Computed values

Mg$_{2}$NiZn$_{3}$(10$\bar{1}$1) (R$\bar{3}$m) was studied in r2SCAN (remark: on the NiZn2 side of (10−11), nearest to Ni), where its H$_{2}$ dissociation barrier starting from the gas-phase molecule at the r2SCAN level equals 0.08 eV.
Fe$_{5}$GeSi$_{2}$(011) (Cmcm) was studied in r2SCAN, where its WF equals 4.50 eV.
NZP-type NaZr$_{2}$(AsO$_{4}$)$_{3}$ was studied in r2SCAN, where its ρ equals 3.66 g cm⁻³, its formation energy ΔE$_{cp}$ relative to the most competing phases equals -33 meV/atom and its E$_{coh}$ equals 5.33 eV/atom.
half-Heusler LiGaSn(100) was studied in r2SCAN, where its surface energy equals 0.83 J/m2.
Within r2SCAN, orthorhombic BeSiN$_{2}$ (Pna2$_{1}$) is found to have an enthalpy of formation of -1.40 eV/atom.
Pd$_{5}$Te (P$\bar{6}$2m) was studied in r2SCAN, where its atomic volume equals 15.9 A^3/atom.
Within HSE06+D3, NaLiCdSnS4 (P2/m) is found to have a calculated band gap of 1.33 eV.
Within r2SCAN, FePt$_{2}$Cd (P4/mmm) is found to have a calculated band gap of 0.00 eV.
ZnAl$_{2}$SnSb$_{4}$ (I$\bar{4}$) was studied in G0W0 from r²SCAN (with r²SCAN's spin-orbit coupling added), where its calculated minimum direct band gap (G0W0+SOC) equals 0.93 eV and its calculated E$_{g}$,dir − E$_{g}$ (G0W0+SOC) equals 0.17 eV.
Within r²SCANh, Ag2Al2Se3S (C2) is found to have an enthalpy of formation of -0.83 eV/atom.
Within r2SCAN, SrIr$_{8}$O$_{20}$ (P$\bar{4}$2$_{1}$m) is found to have a magnetic moment per atom of 0.00 μB per atom.
Within r²SCAN+rVV10, RbHTe$_{2}$O$_{6}$F$_{2}$ (P1) is found to have an E$_{ST}$ (hole) of 1.40 eV and a single-particle level of the hole polaron measured from the VBM of 2.87 eV.